DFT results

## Al2SiO5 (Pnnm)
r²SCAN results
shear modulus: 98 GPa
Young's modulus: 243 GPa
measured: shear modulus = 97.7 GPa (andalusite, single crystal, Reuss average from single-crystal constants, Brillouin scattering); Al2SiO5 (sillimanite, Pnma): Young's modulus = 235.9 GPa

## monoclinic SrMgCdP2 (P2_1/c)
GGA-PBEsol results
shear modulus: 41 GPa
Young's modulus: 99 GPa

## orthorhombic SiC (Cmc2_1)
r²SCAN results
shear modulus: 189 GPa
Young's modulus: 443 GPa
measured: SiC (hexagonal (α), P63mc): shear modulus = 168.3 GPa (293 K); SiC (phase not stated): Young's modulus = 480 GPa (whisker)

## Y3CuSiSe7 (P63)
r²SCAN results
shear modulus: 29 GPa
Young's modulus: 75 GPa

## rhombohedral Hf3O (R-3c)
r²SCAN results
shear modulus: 85 GPa
Young's modulus: 217 GPa

## orthorhombic Th5InAs4 (Cmcm)
r²SCAN results
shear modulus: 47 GPa
Young's modulus: 121 GPa

## monoclinic Gd7TiTa8O32 (C2)
r²SCAN results
shear modulus: 70 GPa
Young's modulus: 180 GPa

## trigonal MgNi8Pt19Ag8 (P-3m1)
r²SCAN results
shear modulus: 67 GPa
Young's modulus: 181 GPa

## Heusler YCu2In (Fm-3m)
r²SCAN results
shear modulus: 42 GPa
Young's modulus: 110 GPa

## TcTe7S4O27Cl (P1)
r²SCAN+rVV10 results
shear modulus: 17 GPa
Young's modulus: 41 GPa

## trigonal CaBPO5 (P3_121)
r²SCAN results
shear modulus: 60 GPa
Young's modulus: 151 GPa

## hexagonal Ti4WC4N (P6_3/mmc)
r²SCAN results
shear modulus: 216 GPa
Young's modulus: 522 GPa